When Sr₂HfZrP₄ (strontium hafnium zirconium phosphide) in P2/m, No. 10 is calculated with r2SCAN meta-GGA, the compression modulus is 82 GPa. When Cu₂TeS₃ in Cc, No. 9 is calculated with r2SCAN meta-GGA, the compression modulus is 55 GPa. We ran r2SCAN meta-GGA on the Mg-Ti-Zn compound MgTiZn₆ in P4/mmm, No. 123 and found that its compression modulus is 88 GPa. We ran r2SCAN meta-GGA on the Ni-In-Sn compound NiInSn in F-43m, No. 216 and found that its compression modulus is 96 GPa. We ran r2SCAN meta-GGA on the Ni-Pd compound Ni₄Pd₅ in Immm, No. 71 and found that its compression modulus is 179 GPa. When LaMgMnGe₂ (lanthanum magnesium manganese germanide) in I-4m2, No. 119 is calculated with r2SCAN meta-GGA, the compression modulus is 72 GPa. We ran r2SCAN meta-GGA on the Co-V-In compound Co₂VIn in P4/mmm, No. 123 and found that its compression modulus is 159 GPa. We ran r2SCAN meta-GGA on the Li-Sc-Ni-Sn compound LiScNiSn in F-43m, No. 216 and found that its compression modulus is 99 GPa. When Y3Sc2Ge3 in P63/mcm is calculated with r2SCAN meta-GGA, the compression modulus is 80 GPa. When the Sm-Rh-Zn compound SmRhZn in Pnma, No. 62 is calculated with r2SCAN meta-GGA, the compression modulus is 104 GPa. When the V-Mn-Ru-Al compound VMnRuAl in F-43m, No. 216 is calculated with r2SCAN meta-GGA, the compression modulus is 161 GPa. When SrW₂O₆ (strontium tungsten oxide) in C2/m, No. 12 is calculated with r2SCAN+U, the compression modulus is 98 GPa. We ran r2SCAN meta-GGA on Zr₆GeAs₃P₂ in C2/m, No. 12 and found that its compression modulus is 128 GPa. When TiIrPd in Cmcm is calculated with r2SCAN meta-GGA, the compression modulus is 233 GPa. We ran r2SCAN meta-GGA on the Mg-Hf-Au compound Mg₄HfAu₅ in P4/mmm, No. 123 and found that its compression modulus is 99 GPa. When MoPd3Pt4 in I4/mmm is calculated with r2SCAN meta-GGA, the compression modulus is 239 GPa.